According to r2SCAN+U, YBiFe2O6 (space group R3) has a main component Vzz of the EFG tensor at Y of 6.95 ×10²¹ V/m², an Y quadrupolar asymmetry parameter ηQ of 0.00, a main component Vzz of the EFG tensor at Bi of -7.46 ×10²¹ V/m², a Bi quadrupolar asymmetry parameter ηQ of 0.00, a Bi NQCC (absolute value) of 76.1 MHz and a highest Bi NQR frequency of 12.7 MHz.
According to r2SCAN+rVV10, C18H28N4O8 (space group P-1) has an energy separation between the two highest valence bands of 0.00 eV.
According to DFT (r2SCAN), Nb3GaO9 (space group Pmc21) has an electronic band gap at the r2SCAN level without SOC of 3.06 eV.
According to r2SCAN+U shifted to the HSE06 gap, FeAgNaF6 (space group P42nm) has a static refractive index n(0) of 1.70, a high-frequency dielectric constant of 2.88, a n(589 nm) of 1.98, a double refraction at long wavelengths of 0.095, a birefringence at a wavelength of 589 nm of 0.326 and an absorption threshold for vertical transitions at α = 1 μm⁻¹ of 2.18 eV.
At the r2SCAN+U level, Cr2Fe3Si3O12 (space group Cc) shows a ⟨V_Bader⟩(Fe) of 9.8 Å3, a ⟨V_Bader⟩(Cr) of 7.4 Å3, a ⟨V_Bader⟩(Si) of 2.8 Å3 and a ⟨V_Bader⟩(O) of 12.3 Å3.
At the DFT (r2SCAN) level, AlHf4C2N (space group P63/mmc) shows a ρ × λ (worst axis) of 24.5 ×10⁻¹⁶ Ω m².
According to DFT (r2SCAN), ZnCoY (space group C2/m) has a ⟨V_Bader⟩(Y) of 15.9 Å3, a ⟨V_Bader⟩(Co) of 19.2 Å3 and a ⟨V_Bader⟩(Zn) of 18.9 Å3.
According to DFT (r2SCAN), Al3Ni4Y2 (space group Cmce) has a formation energy of -0.6 eV/atom.